rhombohedral GeIrF6 in R-3
functional: DFT (PBEsol)
remark: doubtful
density of states within about 0.2 eV of the Fermi level: 0.724 states/eV per atom

orthorhombic Ga4NAs3 in Pmm2, on the lattice of Ga4NP3
functional: DFT (PBEsol)
density of states within about 0.2 eV of the Fermi level: 0.042 states/eV per atom

monoclinic AgHgBi2As2 in Pm
functional: AM05
density of states within about 0.2 eV of the Fermi level: 0.363 states/eV per atom

trigonal Sc6O in P-31m, at 1.5 GPa
functional: r2SCAN meta-GGA
density of states within about 0.2 eV of the Fermi level: 1.409 states/eV per atom

rhombohedral Y2AsTe in R-3m, on the lattice of Y2PTe
functional: DFT (PBEsol)
density of states within about 0.2 eV of the Fermi level: 0.349 states/eV per atom
mean Fermi velocity: 6.619 10⁵ m/s
Drude plasma energy (mean over directions): 4.284 eV
Drude plasma energy (in the basal plane): 4.724 eV
Drude plasma energy (along c): 3.231 eV
resistivity times mean free path, ρλ (mean over directions): 18.98 10⁻¹⁶ Ω m²

Hf2TiAl in Fm-3m
functional: r2SCAN meta-GGA
density of states within about 0.2 eV of the Fermi level: 0.792 states/eV per atom
mean Fermi velocity: 3.235 10⁵ m/s
spin polarisation near the Fermi level: -42.10 %
largest spin moment on one atom: 1.701 μB

Pt5AlSi in P4/mmm
functional: DFT (PBEsol)
density of states within about 0.2 eV of the Fermi level: 0.462 states/eV per atom
shear modulus (Hill average): 97.14 GPa
Young's modulus (Hill average): 257.0 GPa
elastic constant C11: 341.5 GPa
elastic constant C12: 216.7 GPa
elastic constant C13: 176.3 GPa

monoclinic Nb2Mo4IrAl in Pm
functional: HSE06 hybrid DFT
density of states within about 0.2 eV of the Fermi level: 0.851 states/eV per atom